Simulation summary

At the DFT-r2SCAN level, Au8SiGe3S12 (P1) shows a calculated band gap E_g of 1.55 eV.
According to DFT-PBEsol, NdAlSi2 (P-3m1) (+1.6% biaxial strain in the (0001) plane) has a volume per atom of 20.4 Å3/atom.